Simulation summary

orthorhombic ordered In₀.₆Al₀.₄As₀.₄Sb₀.₆ (space group Imm2) ([010]–[100] shear strain: +3%) was studied in DFT-PBE, where its average nearest-neighbor distance equals 2.686 Å, its minimum first-shell distance around As equals 2.567 Å and its distance from As to its farthest first-shell neighbor equals 2.709 Å.
Within DFT-PBEsol, cubic TiCo₂ (space group Fd3̄m) (lattice fixed to that of ZrCo₂) is found to have an average nearest-neighbor distance of 2.543 Å and a mean distance d_avg of the 16 nearest atoms from the Ti site of 2.852 Å.
Within DFT-PBEsol, hexagonal MnPtGa (space group P6₃/mmc) (+1% strain along the [11̄00] axis, no transverse cell relaxation) is found to have an average nearest-neighbor distance of 2.549 Å, a minimum first-shell distance around Mn of 2.667 Å and a distance from Mn to its farthest first-shell neighbor of 2.847 Å.
orthorhombic vanadium(V) oxide (V₂O₅) (space group Pmmn) (lattice fixed to that of Ta₂O₅) was studied in DFT-r2SCAN, where its average nearest-neighbor distance equals 1.748 Å and its mean distance d_avg of the 6 nearest atoms from the V site equals 2.009 Å.
Within DFT-PBE, orthorhombic WTiO₄ (space group Cmmm) (+3.6% strain along the [100] axis, no transverse cell relaxation) is found to have an average nearest-neighbor distance of 2.023 Å, a minimum first-shell distance around O of 2.021 Å and a distance from O to its farthest first-shell neighbor of 2.036 Å.
Within DFT-PBE, tetragonal Sc₂PbTiO₆ (space group P4/mmm) (lattice fixed to that of Sc₂PbHfO₆) is found to have an average nearest-neighbor distance of 2.148 Å and a mean distance d_avg of the 12 nearest atoms from the Ti site of 2.614 Å.
Within DFT-PBEsol, a sheet of Bi2Te3 (+3% uniaxial strain along a shortest lattice vector, other dimensions held) is found to have an average nearest-neighbor distance of 3.083 Å, a thickness d from the bottommost to the topmost atom of 7.384 Å, a minimum first-shell distance around Te of 3.045 Å and a distance from Te to its farthest first-shell neighbor of 3.242 Å.
Cd3ZnTe2Se2 (space group Pm) (-2.25% biaxial strain in the (001) plane, other dimensions held) was studied in DFT-PBEsol, where its average nearest-neighbor distance equals 2.549 Å, its minimum first-shell distance around Se equals 2.411 Å and its distance from Se to its farthest first-shell neighbor equals 2.620 Å.
Within DFT-PBE, Ta4B3 (space group R3m) (on the lattice of Ta4C3) is found to have an average nearest-neighbor distance of 2.211 Å and a mean distance d_avg of the 6 nearest atoms from the B site of 2.232 Å.
Within DFT-PBEsol, cubic hafnium monocarbide (HfC) (space group Fm3̄m) (lattice fixed to that of TiC) is found to have an average nearest-neighbor distance of 2.147 Å and a mean distance d_avg of the 6 nearest atoms from the Hf site of 2.147 Å.
Within DFT-r2SCAN, hexagonal K₅NaTe₃ (space group P6̄2m) (lattice fixed to that of K₅NaSe₃) is found to have an average nearest-neighbor distance of 3.143 Å and an average Te-site bond length (first coordination sphere) of 2.787 Å.
Within DFT-PBE, tetragonal strontium dicarbide (SrC₂) (space group I4/mmm) (lattice fixed to that of CaC₂) is found to have an average nearest-neighbor distance of 1.692 Å and a mean distance d_avg of the 10 nearest atoms from the Sr site of 2.774 Å.